Computed values

[RPA@r2SCAN] ScV2B6 [P6/mmm, #191], P6/mmm order with 42% unlike pairs: total energy with respect to the P6/mmm configuration with 50% unlike-atom pairs = -12.51 meV/atom